{"formula": "amorphous Ge25Se50Te25", "xc": "r2SCAN+rVV10", "remark": "a learned potential made the glass; this method failed its lab check; its conductivities tend to be low", "thermal conductivity (Allen-Feldman, 600 K) [W/m-K]": 0.132}
{"formula": "amorphous B60N27H8Si5 at 2.475 g/cm³", "xc": "r2SCAN+rVV10", "remark": "a learned potential made the glass; this method failed its lab check; its conductivities tend to be low", "thermal conductivity (Allen-Feldman, 100 K) [W/m-K]": 0.438, "thermal conductivity (Allen-Feldman, 150 K) [W/m-K]": 0.744, "thermal conductivity (Allen-Feldman, 200 K) [W/m-K]": 1.02, "thermal conductivity (Allen-Feldman, 250 K) [W/m-K]": 1.24, "thermal conductivity (Allen-Feldman, 400 K) [W/m-K]": 1.68, "thermal conductivity (Allen-Feldman, 500 K) [W/m-K]": 1.84}
{"formula": "a-In0.32Sn0.28Zn0.2Zr0.2O1.64", "xc": "r2SCAN+rVV10", "remark": "a learned potential made the glass; this method failed its lab check; its conductivities tend to be low", "thermal conductivity (Allen-Feldman, 100 K) [W/m-K]": 0.459, "thermal conductivity (Allen-Feldman, 150 K) [W/m-K]": 0.617, "thermal conductivity (Allen-Feldman, 200 K) [W/m-K]": 0.728, "thermal conductivity (Allen-Feldman, 250 K) [W/m-K]": 0.805, "thermal conductivity (Allen-Feldman, 400 K) [W/m-K]": 0.923, "thermal conductivity (Allen-Feldman, 500 K) [W/m-K]": 0.958}
{"formula": "amorphous Hf0.9Ge0.05Te0.05Ox", "xc": "r2SCAN+rVV10", "remark": "a learned potential made the glass; this method failed its lab check; its conductivities tend to be low", "thermal conductivity (Allen-Feldman, 100 K) [W/m-K]": 0.395, "thermal conductivity (Allen-Feldman, 150 K) [W/m-K]": 0.547, "thermal conductivity (Allen-Feldman, 200 K) [W/m-K]": 0.664, "thermal conductivity (Allen-Feldman, 250 K) [W/m-K]": 0.751, "thermal conductivity (Allen-Feldman, 400 K) [W/m-K]": 0.892, "thermal conductivity (Allen-Feldman, 500 K) [W/m-K]": 0.936}
{"formula": "a-As11Se58Si23Te8", "xc": "r2SCAN+rVV10", "remark": "a learned potential made the glass; this method failed its lab check; its conductivities tend to be low", "thermal conductivity (Allen-Feldman, 600 K) [W/m-K]": 0.134}
{"formula": "a-Ta0.59Ba0.23Si0.18O2.065", "xc": "r2SCAN+rVV10", "remark": "a learned potential made the glass; this method failed its lab check; its conductivities tend to be low", "thermal conductivity (Allen-Feldman, 600 K) [W/m-K]": 0.651}
{"formula": "amorphous Si50K30P12Na8 oxide", "xc": "r2SCAN+rVV10", "remark": "a learned potential made the glass; this method failed its lab check; its conductivities tend to be low", "thermal conductivity (Allen-Feldman, 600 K) [W/m-K]": 0.631}
{"formula": "amorphous In78Al13Si9 oxide", "xc": "r2SCAN+rVV10", "remark": "a learned potential made the glass; this method failed its lab check; its conductivities tend to be low", "thermal conductivity (Allen-Feldman, 100 K) [W/m-K]": 0.414, "thermal conductivity (Allen-Feldman, 150 K) [W/m-K]": 0.540, "thermal conductivity (Allen-Feldman, 200 K) [W/m-K]": 0.626, "thermal conductivity (Allen-Feldman, 250 K) [W/m-K]": 0.685, "thermal conductivity (Allen-Feldman, 400 K) [W/m-K]": 0.775, "thermal conductivity (Allen-Feldman, 500 K) [W/m-K]": 0.801}
{"formula": "a-Al0.75Hf0.1Zr0.1Si0.05O1.625", "xc": "r2SCAN+rVV10", "remark": "a learned potential made the glass; this method failed its lab check; its conductivities tend to be low", "thermal conductivity (Allen-Feldman, 100 K) [W/m-K]": 0.441, "thermal conductivity (Allen-Feldman, 150 K) [W/m-K]": 0.690, "thermal conductivity (Allen-Feldman, 200 K) [W/m-K]": 0.884, "thermal conductivity (Allen-Feldman, 250 K) [W/m-K]": 1.03, "thermal conductivity (Allen-Feldman, 400 K) [W/m-K]": 1.28, "thermal conductivity (Allen-Feldman, 500 K) [W/m-K]": 1.36}
{"formula": "a-Ge32S24Se44", "xc": "r2SCAN+rVV10", "remark": "a learned potential made the glass; this method failed its lab check; its conductivities tend to be low", "thermal conductivity (Allen-Feldman, 600 K) [W/m-K]": 0.162}
{"formula": "amorphous Sb40Se47S13", "xc": "r2SCAN+rVV10", "remark": "a learned potential made the glass; this method failed its lab check; its conductivities tend to be low", "thermal conductivity (Allen-Feldman, 100 K) [W/m-K]": 0.163, "thermal conductivity (Allen-Feldman, 150 K) [W/m-K]": 0.175, "thermal conductivity (Allen-Feldman, 200 K) [W/m-K]": 0.180, "thermal conductivity (Allen-Feldman, 250 K) [W/m-K]": 0.183, "thermal conductivity (Allen-Feldman, 400 K) [W/m-K]": 0.185, "thermal conductivity (Allen-Feldman, 500 K) [W/m-K]": 0.186}
{"formula": "amorphous As25Sn7Se68", "xc": "r2SCAN+rVV10", "remark": "a learned potential made the glass; this method failed its lab check; its conductivities tend to be low", "thermal conductivity (Allen-Feldman, 600 K) [W/m-K]": 0.150}